Simulation summary

Within DFT (PBEsol), a slab cut parallel to the (100) plane of HfMo₂Ga₂ (approximately 10 Å thick, indexed in the unit cell of the ordered structure) is found to have a unit-cell edge length a of 3.385 Å, a lattice constant b of 6.850 Å, a mean NN distance of 2.565 Å and a thickness d from the bottommost to the topmost atom of 8.912 Å.

Au₃ZnSn₃ [R-3, #148] was studied in hybrid DFT (HSE06), where its electronic density of states near the Fermi level (within about 0.4 eV) equals 0.332 states/eV per atom.

C incorporated on the P sublattice (C_P) in Al₄PAsSb₂ [Amm2, #38] (substituted fraction x = 1/4) was studied in DFT (r2SCAN), where its unit-cell edge length a equals 4.044 Å, its lattice constant b equals 8.207 Å, its c equals 11.81 Å, its mean dopant–neighbour distance over the 4 closest atoms equals 2.031 Å and its atomic volume change ΔΩ/Ω_0 equals -3.388 %.

Within SevenNet-l3i5 (machine-learned potential), a neutral vacancy on the Co sublattice (V_Co) in CoGeTe [Pbca, #61] (24-site supercell, all Δμ = 0 relative to the elemental phases) is found to have a formation energy of 1.10 eV.

the MgTaIr₂(110) surface [P4/mmm, #123] (slab thickness = 8.5 Å) was studied in DFT (LDA), where its electronic density of states near the Fermi level (within about 0.2 eV) equals 0.597 states/eV per atom.

Neutral Nb on the Sn site (Nb_Sn) in K₂NbSnO₆ [Fm-3m, #225] (calculated in a cell of 40 atoms) was studied in hybrid DFT (HSE06), where its electronic density of states near the Fermi level (within about 0.4 eV) equals 0.353 states/eV per atom.

Bi incorporated on the Mn sublattice (Bi_Mn) in full-Heusler MnCo₂Al (substituted fraction x = 1/8) was studied in DFT (PBEsol), where its substitutional energy equals 2.47 eV.

Rb₂RuI₆ [Fm-3m, #225] was studied in DFT (r2SCAN), where its unit-cell edge length a equals 11.31 Å, its ρ equals 4.742 g/cm³, its mean NN distance equals 2.996 Å and its shortest nearest-neighbor distance equals 2.709 Å.

Within PET-OMat-S+D3(BJ) (machine-learned potential), Cu₄In₄TeSe₃S₄ [P1, #1] is found to have a volume of 23.1 Å3/atom.

Ti substituting for W in Ta3W [P4/mmm] (1 in 8) was studied in DFT (r2SCAN), where its electronic density of states near the Fermi level (within about 0.4 eV) equals 1.081 states/eV per atom.

the CaSc₄Ga₅(110) surface [P4/mmm, #123] (slab thickness = 4.8 Å) was studied in hybrid DFT (HSE06), where its workfunction equals 3.59 eV.

I incorporated on the Te sublattice (I_Te) (site 2 of 3) in Mo₄S₂Se₃Te₃ [P1, #1] (substituted fraction x = 1/6) was studied in r²SCAN+D3(BJ), where its unit-cell edge length a equals 3.352 Å, its lattice constant b equals 5.767 Å, its c equals 13.86 Å, its mean dopant–neighbour distance over the 3 closest atoms equals 2.789 Å and its atomic volume change ΔΩ/Ω_0 equals -0.095 %.

Within DFT (PBEsol), Ca₄Ag₁₆Bi₃Sb [P-43m, #215] is found to have a formation energy of -0.26 eV/atom.

Neutral Cu at an interstitial site (Cuᵢ) in CsB₃H₃ [Fm-3m, #225] (28-site supercell, all Δμ = 0 relative to the elemental phases) was studied in revTPSS (remark: doubtful: it includes the strain energy of another functional's geometry), where its formation energy equals 4.29 eV.

Within hybrid DFT (HSE06), a neutral Ga vacancy (site 3 of 3) in Ga3Al5Sb8 [R3m] (48-atom cell) is found to have a calculated largest spacing between adjacent energy levels near the Fermi level of 0.244 eV and a calculated gap between the highest occupied and lowest unoccupied levels of 0.000 eV.

Within rMS-RPBEl, a neutral N interstitial in Ti3Nb2Al2C3 [R-3m] (40-atom cell) is found to have an electronic density of states near the Fermi level (within about 0.4 eV) of 0.384 states/eV per atom.